Computed values

r²SCAN+rVV10 run on clean GaN (11-20) facet, reaction Si (adatom) + Ga (top layer) → Si (top layer) + Ga (adatom) (incorporation of an adatom), 1.14 nm² surface cell (remark: not checked against measurements) finished: incorporation energy (negative if favourable) = -2.15 eV